DFT results

1. unpassivated, adsorbate-free Ge(001) surface, 2×1, reaction GeH3SiH3(g) → GeH3* + SiH3* (dissociative adsorption; the two halves go to facing atoms of two dimer rows) at whichever two nearby dimer atoms give the lowest path (bare Ge and bare Ge), slab model with a 2.56 nm² lateral cell: transition-state theory on HSE06-D3(BJ)//r²SCAN+rVV10 (remark: r2SCAN+rVV10 missed its lab check on barriers) log10 of the rate of crossing the barrier in s⁻¹ (from the gas at 1 Torr, per free site, 300 °C) 2.6, log10 of the rate of crossing the barrier in s⁻¹ (from the gas at 1 Torr, per free site, 400 °C) 2.5, log10 of the rate of crossing the barrier in s⁻¹ (from the gas at 1 Torr, per free site, 500 °C) 2.3, log10 of the rate constant of crossing the barrier in s⁻¹ (from the adsorbed state, 300 °C) 7.4, log10 of the rate constant of crossing the barrier in s⁻¹ (from the adsorbed state, 400 °C) 8.1, log10 of the rate constant of crossing the barrier in s⁻¹ (from the adsorbed state, 500 °C) 8.7
2. hydrogen-passivated Si(100)-2×1 surface with one hydrogen atom on each dimer atom, etch step (*Si)2(*SiH)Si(OCH3) + HCl(g) → (*Si)2SiCl(OCH3) + *SiH2 (HCl breaking the Si-Si dimer bond), simulation box with 1.18 nm² in-plane area: transition-state theory on RPBE//r²SCAN+rVV10 (remark: r2SCAN+rVV10 missed its lab check on barriers) log10 of the rate of crossing the barrier in s⁻¹ (from the gas at 1 Torr, per free site, 25 °C) -19.9, log10 of the rate of crossing the barrier in s⁻¹ (from the gas at 1 Torr, per free site, 250 °C) -10.1, log10 of the rate of crossing the barrier in s⁻¹ (from the gas at 1 Torr, per free site, 600 °C) -4.7
3. α-cristobalite SiO2(101) with 4.9 NH2 per 100 Å², etch step (*O)3Si(NH2) + H2O(g) → (*O)2Si(NH2)(OH) + *OH (H2O breaking the Si-O back bond), simulation box with 1.63 nm² in-plane area: transition-state theory on rev-vdW-DF2//r²SCAN+rVV10 (remark: r2SCAN+rVV10 missed its lab check on barriers; the surface is metastable, as it has a lower form) log10 of the rate of crossing the barrier in s⁻¹ (from the gas at 1 Torr, per free site, 25 °C) -16.1, log10 of the rate of crossing the barrier in s⁻¹ (from the gas at 1 Torr, per free site, 250 °C) -8.4, log10 of the rate of crossing the barrier in s⁻¹ (from the gas at 1 Torr, per free site, 600 °C) -4.3, log10 of the rate constant of crossing the barrier in s⁻¹ (from the adsorbed state, 25 °C) -13.2, log10 of the rate constant of crossing the barrier in s⁻¹ (from the adsorbed state, 250 °C) -2.6, log10 of the rate constant of crossing the barrier in s⁻¹ (from the adsorbed state, 600 °C) 2.9
4. clean InAs(001)-(2×4)β2, reaction Si2H6(g) → SiH3* + SiH3* (dissociative adsorption) at the two atoms of one dimer (bare As and bare As), at a top dimer, A_cell = 2.96 nm²: transition-state theory on HSE06-D3(BJ)//r²SCAN+rVV10 (remark: r2SCAN+rVV10 missed its lab check on barriers) log10 of the rate of crossing the barrier in s⁻¹ (from the gas at 1 Torr, per free site, 400 °C) -7.1, log10 of the rate of crossing the barrier in s⁻¹ (from the gas at 1 Torr, per free site, 550 °C) -5.3, log10 of the rate of crossing the barrier in s⁻¹ (from the gas at 1 Torr, per free site, 700 °C) -4.0, log10 of the rate constant of crossing the barrier in s⁻¹ (from the adsorbed state, 400 °C) -0.9, log10 of the rate constant of crossing the barrier in s⁻¹ (from the adsorbed state, 550 °C) 1.5, log10 of the rate constant of crossing the barrier in s⁻¹ (from the adsorbed state, 700 °C) 3.1